DFT results

SevenNet-0 (machine-learned potential) gives HfTiSiGeO8 in I-4m2, No. 119 a volume of 11.0 Å³ per atom.